First-principles data

We ran rev-vdW-DF2 on Ir(C2H4)2(acetylacetonate) adsorbed on the Ir(111) surface pre-covered by 5.6 CO species per nm² (1.61 nm² cell, acac: acetylacetonate) and found that its shortest Ir(adsorbate)–Ir(surface) bond length is 2.66 angstrom, its closest C(ads)–Ir(surf) contact is 2.11 angstrom, its r_max(Ir–C), adsorbate-internal bonds is 2.17 angstrom, its maximum C–C bond distance in the adsorbate is 1.50 angstrom, its r_max(Ir–O), adsorbate-internal bonds is 2.20 angstrom and its internal C-O bond length of the adsorbate is 1.25 angstrom.